Computed values

ordered Ta0.75Nb0.25 (Cmmm), (010) face, 7.1 Å thin film by PET-OMAD-S (machine-learned potential) → surface energy 2.40 J/m²